Calculated properties

PET-MAD-S 1.6 (machine-learned potential) predicts that BiTe in R-3m, rhombohedral (remark: doubtful: it includes the strain energy of another functional's geometry) has an energy relative to the P-3m1 structure of 161.0 meV/atom.
AM05 predicts that NbTaC2 in R-3m, rhombohedral (remark: doubtful: it includes the strain energy of another functional's geometry) has an energy relative to the P-3m1 structure of -2.22 meV/atom.
revPBE predicts that 2H-SiGe has an energy relative to the P-3m1 structure of 11.61 meV/atom.
revTPSS gives SiSn in Fm-3m (remark: doubtful: it includes the strain energy of another functional's geometry) an energy relative to the P-3m1 structure of 15.72 meV/atom.
r²SCAN gives SnSi2 in Fm-3m (remark: doubtful: it includes the strain energy of another functional's geometry) an energy relative to the P-3m1 structure of 687.3 meV/atom.
r²SCAN gives VNa2F6 in P-31m, trigonal (remark: doubtful: it includes the strain energy of another functional's geometry) an energy relative to the P-3m1 structure of -52.67 meV/atom.
r2SCAN+rVV10 predicts that ZnHgSe2 in R3m, rhombohedral (remark: doubtful: it includes the strain energy of another functional's geometry) has an energy relative to the P-3m1 structure of -124.4 meV/atom.
MACE-MPA-0 (machine-learned potential) predicts that ZnMnTe2 in P-4m2, tetragonal (remark: not the ground state) has an energy relative to the P-3m1 structure of -150.1 meV/atom.
WC predicts that AgLi2F3 in C2/m, monoclinic has an energy relative to the P-3m1 structure of 66.98 meV/atom.
PBE predicts that MnLi2F6 in P42/mnm, tetragonal (remark: doubtful: it includes the strain energy of another functional's geometry) has an energy relative to the P-3m1 structure of -31.17 meV/atom.
PET-OMAD-S (machine-learned potential) gives BiSe in P63/mmc, hexagonal (remark: doubtful: it includes the strain energy of another functional's geometry) an energy relative to the P-3m1 structure of 154.6 meV/atom.
r2SCAN+D3(BJ) predicts that gamma-CuI has an energy relative to the P-3m1 structure of 5.93 meV/atom.
r²SCAN predicts that MnCdTe2 in P4/mmm, tetragonal (remark: not the ground state; doubtful: it includes the strain energy of another functional's geometry) has an energy relative to the P-3m1 structure of 6.13 meV/atom.
HSE06 gives H2NiO2 in P3m1, trigonal (remark: not the ground state; doubtful: it includes the strain energy of another functional's geometry) an energy relative to the P-3m1 structure of 255.7 meV/atom.
LDA predicts that ScAlN2 in I41/amd has an energy relative to the P-3m1 structure of 41.47 meV/atom.
PET-MAD-S 1.6 (machine-learned potential) predicts that SnP in F-43m, cubic has an energy relative to the P-3m1 structure of 275.8 meV/atom.
PBE+D3(BJ) gives Cd2SeTe in R3m, rhombohedral (remark: doubtful: it includes the strain energy of another functional's geometry) an energy relative to the P-3m1 structure of -67.15 meV/atom.
PET-OMAD-S (machine-learned potential) gives IrMo in Pm-3m, cubic an energy relative to the P-3m1 structure of 227.3 meV/atom.
PBEsol gives CoRh in R-3m, rhombohedral (remark: doubtful: it includes the strain energy of another functional's geometry) an energy relative to the P-3m1 structure of 11.63 meV/atom.